DFT results

hybrid DFT (HSE06) gives AlIn2GaPAs3 (Cm) (remark: doubtful: it includes the strain energy of another functional's geometry) an energy of mixing from In3GaPAs3 and Al3GaPAs3 in the P3m1 structure of 4.101 meV/atom.